DFT results

With PBEsol, we obtain for MoVNbHfO6 (R3) (remark: doubtful: the cell and its end members may not have kept one structure) a ΔH_mix relative to HfV2MoO6 (R3) and HfNb2MoO6 (R3) of 23.67 meV per atom.